{"formula": "NbMo₂", "sg": "Fd-3m", "xc": "HSE12s", "density of states N(E) averaged over approximately E_F ± 0.4 eV [states/eV per atom]": 0.819}
{"formula": "full-Heusler LiRhGa₂", "case": "neutral lithium-on-rhodium antisite defect, 64-site supercell", "xc": "GGA-PBEsol", "density of states N(E) averaged over approximately E_F ± 0.4 eV [states/eV per atom]": 0.348}
{"formula": "ditantalum silicide", "sg": "I4/mcm", "xc": "HSE12s", "density of states N(E) averaged over approximately E_F ± 0.4 eV [states/eV per atom]": 0.432}
{"formula": "Ba₅CaMg₄", "sg": "P4/mmm", "case": "substitutional aluminum impurity at the magnesium site (site 2 of 2), 1/16 substitution", "xc": "GGA-PBEsol", "density of states N(E) averaged over approximately E_F ± 0.4 eV [states/eV per atom]": 1.065}
{"formula": "MnAl₁₂", "sg": "Im-3", "xc": "LDA", "density of states N(E) averaged over approximately E_F ± 0.4 eV [states/eV per atom]": 0.303}
{"formula": "Ti8MnFe5Pd2", "sg": "I4/mmm", "xc": "r²SCAN", "remark": "doubtful", "density of states N(E) averaged over approximately E_F ± 0.4 eV [states/eV per atom]": 0.646, "spin polarization P close to the Fermi level [%]": 11.88, "maximum atom-resolved spin moment [μ_B]": 1.466}
{"formula": "L12 TiRh₃", "case": "substitutional palladium impurity at the rhodium site, 1/24 substitution", "xc": "rev-vdW-DF2", "density of states N(E) averaged over approximately E_F ± 0.4 eV [states/eV per atom]": 0.860}
{"formula": "Au₃Cu₇", "sg": "P-1", "case": "neutral copper monovacancy (site 4 of 4), 30-site supercell", "xc": "r2SCAN+SOC", "density of states N(E) averaged over approximately E_F ± 0.4 eV [states/eV per atom]": 0.278}
{"formula": "BaCu₂Si", "sg": "R-3m", "case": "neutral silicon-on-copper antisite defect, 32-site supercell", "xc": "GAM", "density of states N(E) averaged over approximately E_F ± 0.4 eV [states/eV per atom]": 0.413}
{"formula": "Ba2Au4Ga3Sb", "sg": "C222", "case": "Ca substituting for Ba, 1 in 6", "xc": "r²SCAN", "density of states N(E) averaged over approximately E_F ± 0.4 eV [states/eV per atom]": 0.445}
{"formula": "V₂CoNiSi₂", "sg": "P-4m2", "case": "neutral cobalt monovacancy, 24-site supercell", "xc": "optPBE-vdW", "density of states N(E) averaged over approximately E_F ± 0.4 eV [states/eV per atom]": 0.869, "maximum atom-resolved spin moment [μ_B]": 0.000}
{"formula": "Ca3In12Sn", "sg": "P4/mmm", "xc": "vdW-DF3-opt2", "density of states N(E) averaged over approximately E_F ± 0.4 eV [states/eV per atom]": 0.498}
{"formula": "Hf2PSe", "sg": "R3m", "xc": "LDA", "density of states N(E) averaged over approximately E_F ± 0.4 eV [states/eV per atom]": 0.547}
{"formula": "Fe5Pt4Ni7", "sg": "Pmmm", "xc": "LDA", "density of states N(E) averaged over approximately E_F ± 0.4 eV [states/eV per atom]": 1.050, "spin polarization P close to the Fermi level [%]": -39.16, "maximum atom-resolved spin moment [μ_B]": 2.865}
{"formula": "Hf₇ZrC₂N₂", "sg": "C2", "xc": "vdW-DF-cx", "density of states N(E) averaged over approximately E_F ± 0.4 eV [states/eV per atom]": 0.477}
{"formula": "ZrRhAl₅", "sg": "P4/mmm", "xc": "sX-LDA", "density of states N(E) averaged over approximately E_F ± 0.4 eV [states/eV per atom]": 0.278}
{"formula": "CaTi₂O₄", "sg": "Cmcm", "case": "substitutional lutetium impurity at the calcium site, 1/6 substitution", "xc": "HSE", "density of states N(E) averaged over approximately E_F ± 0.4 eV [states/eV per atom]": 0.117}
{"formula": "W2P3", "sg": "C2/m", "case": "Se substituting for P (site 1 of 3), 1 in 18", "xc": "HSE", "density of states N(E) averaged over approximately E_F ± 0.4 eV [states/eV per atom]": 0.246}
{"formula": "La₃Rh₂C₂N₃", "sg": "I4/mmm", "case": "neutral lanthanum monovacancy (6-fold site), 50-site supercell", "xc": "r2SCAN+SOC", "density of states N(E) averaged over approximately E_F ± 0.4 eV [states/eV per atom]": 0.249}
{"formula": "CaMnRuSi₂", "sg": "I-4m2", "xc": "GGA-PBEsol", "density of states N(E) averaged over approximately E_F ± 0.4 eV [states/eV per atom]": 0.522, "spin polarization P close to the Fermi level [%]": -7.28, "maximum atom-resolved spin moment [μ_B]": 2.392}
{"formula": "CaTi₂In₂Ga₂", "sg": "Imm2", "xc": "r2SCAN+SOC", "density of states N(E) averaged over approximately E_F ± 0.4 eV [states/eV per atom]": 0.731, "ΔH_mix relative to CaTi₂Ga₄ (I4/mmm) and CaTi₂In₄ (I4/mmm) [meV/atom]": 33.95}
{"formula": "Ca₅Ag", "sg": "C2/m", "case": "neutral calcium monovacancy (10-fold site), 36-site supercell", "xc": "HSE12s", "density of states N(E) averaged over approximately E_F ± 0.4 eV [states/eV per atom]": 0.850}
{"formula": "ScZr₂ZnN", "sg": "P4/mmm", "xc": "r²SCAN", "density of states N(E) averaged over approximately E_F ± 0.4 eV [states/eV per atom]": 0.440}
{"formula": "A15 V₃Pd", "sg": "Pm-3n", "case": "substitutional indium impurity at the vanadium site, 1/24 substitution", "xc": "GGA-PBEsol", "density of states N(E) averaged over approximately E_F ± 0.4 eV [states/eV per atom]": 1.224}